First-principles data

- tetragonal Pb₂FeMoO₆ (P4/mmm): PBEsol average volume per atom 12.3 Å³/atom
- trigonal Ge₂HgS₂Te (P3̄m1): r²SCAN+rVV10 average volume per atom 22.1 Å³/atom
- SmAsO4 (I41/a), +1.6% biaxial strain in the (001) plane: HSE12 average volume per atom 12.4 Å³/atom
- trigonal Cs₂MnF₆ (P3̄m1), +2% biaxial strain in the (0001) plane, other dimensions held: LDA (remark: doubtful) average electron effective mass 7.53 m_0
- AuZnBi (Cmcm): r²SCAN+rVV10 DOS near E_F (about ±0.2 eV) 0.293 states/eV per atom
- tetragonal VSn₂O₆ (P4₂/mnm): r2SCAN (remark: not the ground state) largest atomic spin magnetic moment 1.004 μ_B, median ħω of optical transitions 6.351 eV
- rhombohedral NaRhCl₆ (R3̄): PBEsol average volume per atom 22.5 Å³/atom
- 2H-WTe₂ (P6₃/mmc), -0.75% uniaxial strain along [11-20]: rev-vdW-DF2 median ħω of optical transitions 3.320 eV, strain energy per atom 0.600 meV atom⁻¹, uniaxial stress (tension positive) -0.985 GPa
- ZrPt2S4Se2 (P3m1): r²SCAN+rVV10 lowest photon energy hν with α ≥ 10 μm⁻¹ 1.495 eV, reflectance R at λ = 589 nm 50.19 %, index of refraction at 589 nm 4.212, optical extinction coefficient at a wavelength of 589 nm 2.581, index of refraction at 193 nm 2.121, optical extinction coefficient at a wavelength of 193 nm 1.686
- rhombohedral Sc₄Ir₂Mg (R3̄m): PET-OMAD-S (machine-learned potential) (remark: without LO-TO splitting) ω_max(Γ) 308 cm⁻¹
- tetragonal MnCoP₂ (P4/mmm), at 6 GPa: HSE06 bulk modulus K 278 GPa
- Pb2FeBiO6 (Fm-3m): HSE06 (remark: doubtful) calculated band gap 1.22 eV
- C16H10HgN4S4 (C2): HSE06+D3(BJ) calculated band gap 3.20 eV
- Mg2Zn3S4Te (R3m): r2SCAN average electron effective mass 0.21 m_0
- Mn4Pt2CuAg (C222): r2SCAN formation enthalpy -0.40 eV atom⁻¹
- tetragonal In₂GaBAs₄ (I4̄2m): PET-OMAD-S (machine-learned potential) bulk modulus K 68 GPa